Simulation summary

PBE+D3(BJ) run on trigonal ordered AlSe0.625S0.375 (P3m1) (remark: doubtful) finished: cell length c = 32.10 angstrom
DFT-PBEsol run on tetragonal palladium diarsenide (I4/mmm), +2.4% biaxial strain in the (001) plane finished: near-Fermi-level density of states (DOS, window half-width ≈ 0.2 eV) = 0.406 states/eV per atom, ⟨v_F⟩ = 7.970 10⁵ m/s